Simulation summary

tetragonal Ag4 As1 Sb3 Sr2 in #115 was studied in r²SCAN+rVV10, where its daylight transmission at 10 nm thickness equals 43 %.
orthorhombic Ge4 Li9 in #63 was studied in DFT-r2SCAN, where its daylight transmission at 10 nm thickness equals 59 %.
Within DFT-r2SCAN, orthorhombic Cu3 Si1 Sr2 in #25 is found to have a daylight transmission at 10 nm thickness of 35 %.
Within DFT-r2SCAN, hexagonal Ge1 N2 Sc4 Si1 in #187 is found to have a daylight transmission at 10 nm thickness of 28 %.